DFT results

* Pd2PtI6 [C2/m]: r²SCAN+rVV10 mean Bader charge on palladium atoms 0.15 e, mean Bader charge on platinum atoms -0.01 e, mean Bader charge on iodine atoms -0.05 e
* Cs2AgBr2F2 [Cmce]: HSE06 computed minimum direct band gap 1.89 eV
* K3Li2CuF9 [P-3m1]: HSE06 computed bandgap E_g for a single spin orientation 4.51 eV
* USc2Ba3O9 [P-3m1, No. 164]: r2SCAN EFG V_zz (Sc) 0.36 ×10²¹ V/m², Sc-site field-gradient asymmetry parameter 0.00, modulus of the scandium nuclear quadrupole coupling e²Qq/h 1.93 MHz, highest zero-field quadrupole resonance frequency of the Sc nuclei 0.414 MHz, EFG V_zz (U) -2.40 ×10²¹ V/m², U-site field-gradient asymmetry parameter 0.00
* Nb2CTeS [P3m1]: r²SCAN+rVV10 NN Nb–C separation 2.22 Å, NN Nb–S separation 2.50 Å, NN Nb–Te separation 2.85 Å
* Y8Sb3AsTe4 [R-3m, No. 166]: r²SCAN+rVV10 mean Bader charge on yttrium atoms 1.70 e, mean Bader charge on antimony atoms -1.88 e, mean Bader charge on arsenic atoms -2.03 e, mean Bader charge on tellurium atoms -1.49 e
* CoNi2SbO6 [P1, No. 1]: r²SCAN+U magnitude of the Ni spin magnetic moment with spin-orbit coupling 1.66 μB, magnitude of the Co spin magnetic moment with spin-orbit coupling 2.95 μB, magnitude of the O spin magnetic moment with spin-orbit coupling 0.14 μB
* Ga2Pd4YLa [P-6m2, No. 187]: r2SCAN g(E_F) 0.48 per eV per atom